First-principles data

| compound | space group | system | functional | remark | surface energy [J/m²] |
|---|---|---|---|---|---|
| Ta8Sn | I4/mmm | (100) surface | DFT-r2SCAN | - | 2.44 |
| KVOF4(10-1) surface | P21/c | - | DFT-r2SCAN | - | 0.16 |
| Ca16Ge15O46(CO2) | P-1 | (001) surface | DFT-r2SCAN | perhaps lowered by a distortion | 0.97 |
| LaAu2(10-11) surface | P6/mmm | - | DFT-r2SCAN | - | 0.82 |
| BaMg11(411) surface | I41/amd | - | DFT-r2SCAN | - | 0.79 |
| Mn3Fe(-111) surface | P1 | - | DFT-r2SCAN | - | 1.88 |
| La2Pd2Pb(201) surface | P4/mbm | - | DFT-r2SCAN | - | 0.87 |
| La2ZnTiO6(11-3) surface | P21/c | - | DFT-r2SCAN | - | 1.12 |
| BaSr7Cu16Si8Se32(010) surface | I222 | - | DFT-r2SCAN | - | 0.24 |
| Sc2RuSi2(20-1) surface | C2/m | - | DFT-PBEsol | - | 1.37 |
| Pd5Au2Sb(112) surface | I4/mmm | - | DFT-r2SCAN | - | 1.30 |
| ZrPdGa2 | Pnma | (101) surface | DFT-r2SCAN | - | 1.55 |
| Ca2Pd3Cu(10-17) surface | R-3m | - | r2SCAN+rVV10 | - | 1.41 |
| NaTaN2(101) surface | I-42d | - | DFT-r2SCAN | may be polar | 1.80 |
| La2NBr2(0001) surface | R-3m | - | r2SCAN+rVV10 | - | 0.12 |
| V2Ga5 | P4/mbm | (210) surface | DFT-r2SCAN | - | 1.43 |
| Zn3SeS2 | Imm2 | (010) surface | DFT-r2SCAN | - | 0.48 |
| YB4(201) surface | P4/mbm | - | r2SCAN+rVV10 | - | 2.39 |
| TiRhGe | Ima2 | (121) surface | DFT-r2SCAN | - | 1.87 |
| K2InBi(100) surface | Pbcm | - | r2SCAN+rVV10 | - | 0.34 |
| ThNi2Si2(103) surface | P4/nmm | non-spin-polarized | DFT-r2SCAN | - | 1.79 |
| BaPbGeO4(010) surface | P212121 | - | DFT-r2SCAN | - | 0.53 |
| Nb6AlSn(321) surface | Pm-3 | - | DFT-r2SCAN | - | 2.16 |
| Ba3La4O9(10-17) surface | R3 | - | DFT-r2SCAN | - | 0.75 |
| CdZn2O3(010) surface | Cc | - | DFT-r2SCAN | - | 1.05 |
| MgNiIr(001) surface | Imma | - | DFT-r2SCAN | - | 1.80 |
| MnFeGa(210) surface | Pnma | - | DFT-r2SCAN | - | 1.66 |
| Zn3Al2Te6 | R3 | (10-11) surface | r2SCAN+rVV10 | - | 0.56 |
| rock-salt ScSe | Fm-3m | (100) surface | r2SCAN+rVV10 | - | 0.62 |
| TaNbTc2 | Fm-3m | (311) surface | DFT-r2SCAN | - | 3.42 |
| Hf4NiGe4 | C2/m | (001) surface, no spin | DFT-r2SCAN | - | 1.68 |
| Ag16ZnB15Se32(110) surface | I-4 | - | DFT-r2SCAN | - | 0.19 |